1. AgNaH2F4 (C2/m, #12), (010) surface, 5.3 Å film: DFT (PBEsol) film thickness t from the outermost nuclear positions 3.560 Å, shortest interatomic distance 1.089 Å
2. O3-sodium cobalt oxide, (11-20) surface, 10.1 Å film: DFT (r2SCAN) ionisation energy 3.63 eV